Compound	Space group	System	Method	Mean distance to the nearest neighbour [Å]	Distance between the film's outermost nuclei [Å]	Shortest distance between two atoms [Å]
Zn2CdO3	Cmc21	(100) surface, 10.2 Å film	PBE	1.982	8.785	1.873